Formula  Case  Theory  Remark  Result
α-cristobalite SiO₂(101) slab with 4.9 single Si–OH groups per square nanometer of surface  reaction O-Sn(OMe)3* + NH3 → O-Sn(NH2)(OMe)2* + MeOH (co-reactant's ligand exchange; following O-H* + Sn(OMe)4 → O-Sn(OMe)3* + MeOH; the grafted Sn is bonded to one O and one OH of the surface), A_cell = 1.63 nm²  transition-state theory on r²SCAN+rVV10  this method missed its lab check on barriers; the products lie above the transition state  log10 of the rate constant (s⁻¹) for reaction from the adsorbed state at 100 °C 5.3; log10 of the rate constant (s⁻¹) for reaction from the adsorbed state at 200 °C 6.9; log10 of the rate constant (s⁻¹) for reaction from the adsorbed state at 300 °C 8.0; log10 of the rate constant (s⁻¹) for reaction from the adsorbed state at 400 °C 8.8
Ge(001)-(2×1), bare except at the reaction site  reaction PHC(CH3)3* → PC(CH3)3* + H* (decomposition of an adsorbed fragment; the group's H moves to a surface Ge atom that is bonded to its site, and its P atom bonds to a surface Ge atom that is bonded to its site) at neighbouring atoms of two dimers in one row (Ge-PHC(CH3)3 and Ge-H), in-plane supercell area 2.56 nm²  transition-state theory on r²SCAN+rVV10  this method missed its lab check on barriers  log k (base 10, s⁻¹), 300 °C 6.2; log k (base 10, s⁻¹), 400 °C 7.2; log k (base 10, s⁻¹), 500 °C 8.0
otherwise H-passivated Si(001)-2×1 surface with rebonded SB steps  reaction SiH3CH3(g) → SiH3* + CH3* (dissociative adsorption) at the two atoms of the upper terrace's last dimer (bare Si and bare Si), in-plane supercell area 4.73 nm²  transition-state theory on HSE06-D3(BJ)//r²SCAN+rVV10  r2SCAN+rVV10 missed its lab check on barriers; a bare dimer is flat rather than buckled in some state  log10 of the rate constant in s⁻¹ from the adsorbed state at 800 °C 6.5; log10 of the rate constant in s⁻¹ from the adsorbed state at 1000 °C 7.4